Relaxed structures from a DFT study of Al on Ge's site next to F on O's site in GeO2 (P3121)

They can include metastable forms and reference structures, such as a clean host or a free molecule. Learned potentials proposed many of the starting structures, and made any amorphous part.

A periodic cell (AlFGe41O83, charge +1, net moment 1 μB), relaxed in HSEsol:
126
Lattice="-2.4967 4.3243 -11.2902 12.4833 -4.3243 0 -9.9866 -8.6487 0" pbc="T T T"
Ge -3.609 -6.282 -11.263
Ge 1.366 -6.283 -11.285
Ge -3.603 2.38 -11.273
O -9.244 -4.757 -10.78
O -4.213 -4.74 -10.755
O 0.796 -4.728 -10.79
O -6.745 -0.424 -10.778
O -1.742 -0.425 -10.773
O 3.211 -0.443 -10.794
O 8.252 -0.415 -10.766
O -1.252 -3.03 -9.953
O -3.724 -7.322 -9.873
O 1.242 -7.347 -9.922
O -6.231 -3.017 -9.927
O 3.738 -3.024 -9.943
O -3.745 1.303 -9.923
O 1.241 1.306 -9.911
Ge -10.227 -4.327 -9.414
Ge -5.196 -4.295 -9.407
Ge -0.217 -4.319 -9.442
Ge 4.755 -4.32 -9.412
Ge -2.729 0 -9.413
Ge 2.223 -0.032 -9.434
Ge 7.28 0.005 -9.393
O -1.202 -5.658 -8.975
O -6.197 -5.622 -8.892
O 3.728 -5.614 -8.9
O -3.757 -1.299 -8.893
O 1.22 -1.319 -8.886
O 6.248 -1.289 -8.888
O -1.255 3.021 -8.893
O -9.225 -3.901 -8.06
O 3.231 0.409 -8.07
O -1.745 -8.205 -8.02
O -4.256 -3.895 -8.002
O 0.731 -3.908 -8.047
O 5.74 -3.892 -8.049
O -1.752 0.421 -8.043
Ge -6.26 -6.686 -7.554
Ge -1.113 -6.655 -7.56
Ge 3.846 -6.683 -7.542
Ge -3.612 -2.351 -7.528
Ge 1.358 -2.387 -7.521
Ge 6.361 -2.361 -7.53
Ge -1.145 1.957 -7.529
O 0.499 -6.916 -6.994
O -6.991 -2.572 -7.033
O -1.985 -2.585 -7.009
O 2.997 -2.611 -7.017
O 7.989 -2.599 -6.999
O 0.492 1.723 -7.003
O -4.589 -6.912 -6.861
O -2.068 -5.928 -6.323
O 0.5 -10.371 -6.164
O -7.026 -6.052 -6.153
O 3.003 -6.054 -6.165
O 0.513 -1.736 -6.153
O 5.485 -1.705 -6.181
O -4.479 -1.768 -6.136
Ge 6.346 -6.238 -5.685
Ge 3.857 -1.963 -5.657
Ge -8.674 -6.29 -5.618
Ge 1.368 -6.272 -5.641
Ge -1.123 -1.953 -5.64
Ge 8.851 -1.944 -5.642
Al -3.517 -6.281 -5.549
O 3.228 -0.428 -5.152
O -1.759 -9.072 -5.11
O 3.23 -9.073 -5.113
O 0.755 -4.739 -5.123
O 5.759 -4.725 -5.116
O -1.736 -0.421 -5.126
F -4.289 -4.799 -4.96
O -8.749 -7.357 -4.259
O -3.752 -7.375 -4.282
O 1.237 -7.332 -4.273
O -6.307 -3.036 -4.345
O -1.279 -3.039 -4.294
O 3.745 -3.013 -4.28
O 8.736 -3.015 -4.28
Ge 2.242 -8.636 -3.751
Ge -0.242 -4.323 -3.767
Ge 4.76 -4.308 -3.752
Ge 9.761 -4.304 -3.77
Ge 2.255 -0.023 -3.774
Ge -2.752 -8.673 -3.74
Ge -5.385 -4.22 -3.565
O -1.273 -5.631 -3.275
O 3.75 -5.621 -3.256
O 1.238 -9.944 -3.235
O -6.26 -5.63 -3.208
O 8.739 -5.606 -3.247
O 1.243 -1.319 -3.247
O 6.24 -1.337 -3.222
O -6.717 -8.251 -2.427
O -1.76 -8.223 -2.387
O 3.259 -8.217 -2.409
O 0.722 -3.902 -2.389
O 5.747 -3.916 -2.381
O 10.741 -3.896 -2.398
O -4.22 -3.846 -2.386
Ge 1.371 -11.015 -1.876
Ge -6.121 -6.744 -1.852
Ge -1.132 -6.688 -1.897
Ge 3.863 -6.684 -1.89
Ge 1.365 -2.38 -1.878
Ge -3.594 -2.296 -1.856
Ge 6.366 -2.389 -1.85
O 3.007 -11.243 -1.362
O -4.475 -6.916 -1.368
O 0.508 -6.901 -1.388
O 5.516 -6.936 -1.401
O -1.975 -2.577 -1.351
O 2.999 -2.623 -1.362
O 7.995 -2.619 -1.315
O -4.494 -10.389 -0.499
O 0.512 -10.376 -0.512
O -6.977 -6.081 -0.508
O -1.987 -6.035 -0.532
O 3.01 -6.046 -0.523
O 7.99 -6.019 -0.51
O 0.523 -1.721 -0.511
Ge -3.614 -6.272 -0.001
Ge 1.368 -6.276 -0.016
Ge 6.354 -6.287 -0.015
Ge 3.852 -1.967 -0.002

A periodic cell (AlFGe41O83), relaxed in HSEsol:
126
Lattice="-2.4967 4.3243 -11.2902 12.4833 -4.3243 0 -9.9866 -8.6487 0" pbc="T T T"
Ge -3.643 -6.263 -11.277
Ge 1.365 -6.288 -11.286
Ge -1.129 -1.961 -11.272
Ge 3.807 -1.956 -11.255
Al -3.554 2.471 -11.176
O 0.761 -4.754 -10.767
O -9.236 -4.749 -10.786
O -4.266 -4.723 -10.786
O -6.764 -0.421 -10.795
O 3.217 -0.419 -10.753
O 8.171 -0.385 -10.763
O -1.727 -0.435 -10.749
O -3.767 1.269 -9.982
O 1.248 -7.351 -9.922
O -3.797 -7.29 -9.891
O -6.241 -2.999 -9.915
O -1.25 -3.041 -9.919
O 3.721 -3.039 -9.913
O 1.222 1.315 -9.927
Ge -10.221 -4.334 -9.419
Ge -5.23 -4.31 -9.404
Ge -0.227 -4.332 -9.404
Ge 4.762 -4.33 -9.408
Ge -2.766 0.015 -9.424
Ge 2.232 0.021 -9.39
Ge 7.216 0.037 -9.417
O -6.257 -5.601 -8.884
O -1.241 -5.633 -8.887
O 3.756 -5.634 -8.884
O -3.735 -1.328 -8.898
O 1.234 -1.294 -8.879
O 6.176 -1.252 -8.883
O -1.26 3.018 -8.911
O -9.232 -3.912 -8.055
O 5.758 -3.886 -8.063
O -1.801 -8.212 -8.023
O -4.24 -3.905 -8.037
O 0.766 -3.902 -8.047
O -1.774 0.424 -8.046
O 3.227 0.449 -8.038
Ge 6.357 -2.342 -7.552
Ge -6.131 -6.672 -7.526
Ge -1.138 -6.701 -7.525
Ge 3.867 -6.71 -7.528
Ge -3.614 -2.372 -7.527
Ge 1.37 -2.37 -7.523
Ge -1.144 1.95 -7.545
O 0.494 -6.952 -7.007
O -4.502 -6.92 -7.001
O -6.988 -2.623 -6.993
O -1.992 -2.62 -6.978
O 3.007 -2.589 -7.011
O 7.994 -2.565 -7.039
O 0.491 1.724 -7.02
O 0.504 -10.363 -6.179
O 2.997 -6.07 -6.171
O -6.999 -6.034 -6.164
O -1.991 -6.039 -6.163
O -4.486 -1.729 -6.167
O 0.508 -1.735 -6.159
O 5.514 -1.744 -6.157
Ge -8.634 -6.287 -5.656
Ge -3.621 -6.289 -5.65
Ge 1.362 -6.3 -5.656
Ge 8.85 -1.929 -5.675
Ge 6.365 -6.283 -5.649
Ge -1.121 -1.966 -5.63
Ge 3.876 -1.953 -5.649
O 0.743 -4.763 -5.156
O -1.744 -9.055 -5.126
O 3.23 -9.084 -5.129
O -4.235 -4.755 -5.128
O 5.741 -4.759 -5.129
O -1.732 -0.426 -5.127
O 3.281 -0.411 -5.141
O -8.74 -7.36 -4.297
O -3.748 -7.342 -4.277
O 1.243 -7.348 -4.277
O -6.213 -3.006 -4.261
O 3.747 -3.023 -4.288
O 8.73 -3.006 -4.314
O -1.232 -3.015 -4.248
Ge 2.253 -8.655 -3.762
Ge -2.73 -8.642 -3.759
Ge -5.23 -4.342 -3.779
Ge -0.208 -4.335 -3.773
Ge 4.76 -4.32 -3.766
Ge 9.771 -4.273 -3.786
Ge 2.272 -0.008 -3.787
O 8.746 -5.584 -3.266
O 1.29 -1.341 -3.308
O 1.236 -9.95 -3.233
O -6.242 -5.619 -3.227
O -1.242 -5.619 -3.242
O 3.745 -5.62 -3.243
O 6.24 -1.292 -3.24
O -6.744 -8.225 -2.412
O -1.743 -8.215 -2.398
O 3.255 -8.226 -2.412
O -4.216 -3.883 -2.42
O 0.778 -3.911 -2.418
O 5.765 -3.899 -2.414
O 10.724 -3.883 -2.399
Ge 1.355 -11.006 -1.859
Ge -6.125 -6.706 -1.875
Ge -1.122 -6.687 -1.879
Ge 3.854 -6.692 -1.886
Ge 1.375 -2.361 -1.899
Ge 6.361 -2.363 -1.88
Ge -3.794 -2.304 -1.922
O 2.991 -11.24 -1.357
O -4.489 -6.927 -1.36
O 5.495 -6.913 -1.361
O 3.015 -2.608 -1.382
O 7.995 -2.593 -1.358
O 0.505 -6.927 -1.348
F -2.12 -2.478 -1.293
O 0.458 -1.7 -0.632
O -4.491 -10.385 -0.515
O 0.488 -10.354 -0.508
O -6.989 -6.06 -0.519
O 3.004 -6.071 -0.511
O -2.002 -6.022 -0.538
O 7.946 -6.032 -0.507
Ge -3.626 -6.276 -0.001
Ge 3.854 -1.96 -0.014
